DFT (PBEsol) run on Sr2HfZrO6 (Pmm2) finished: formation energy = -3.42 eV per atom
DFT (PBEsol) run on NbTa2C3 (P-3m1) finished: electronic DOS in a window of about ±0.4 eV centered on the Fermi energy = 0.328 states/eV per atom
PET-MAD-S 1.6 (machine-learned potential) run on Sn2GeS3 (P-3m1) finished: lowest optical-branch frequency at the BZ center (negative for an imaginary mode) = -96.35 cm⁻¹
DFT (PBEsol) run on AlNbC2 (P-6m2) finished: electronic DOS in a window of about ±0.2 eV centered on the Fermi energy = 0.308 states/eV per atom, ⟨v_F⟩ = 4.057 10⁵ m/s, Drude plasma energy ħω_p averaged over directions = 3.446 eV, ab-plane unscreened plasma frequency = 2.955 eV, Drude plasma frequency for light polarized along c = 4.261 eV, directionally averaged resistivity–mean free path product = 18.11 10⁻¹⁶ Ω m²
DFT (PBEsol) run on Pb2ZrSnO6 (Cm), +2.4% biaxial strain in the (001) plane, other dimensions held finished: effective mass of electrons = 0.38 m_e
DFT (PBEsol) run on Ru5CuAl6 (Cmmm) finished: volume per atom = 13.2 Å^3/atom
MACE-MPA-0 (machine-learned potential) run on Pb2ZnS3 (P3m1) finished: formation energy = -0.46 eV per atom
DFT (PBEsol) run on Pb3SeTe2 (P-6m2) finished: modulus of rigidity (Hill average) = 20.66 GPa, Hill-averaged Young's modulus = 53.93 GPa, elastic modulus C11 = 61.81 GPa, elastic modulus C12 = 34.05 GPa, elastic modulus C13 = 36.25 GPa
DFT (PBE) run on Li2H2SbCl (Pm), at 2.5 GPa finished: volume per atom = 15.6 Å^3/atom
HSE06@PBE run on SnGeSi2O8 (P3) finished: calculated band gap = 5.34 eV
PW91 run on digold sulfide (Pn-3m) (remark: doubtful: it includes the strain energy of another functional's geometry) finished: formation energy = -0.07 eV per atom
DFT (PBEsol) run on MgIn2HfO6 (P-3m1) finished: formation energy = -2.24 eV per atom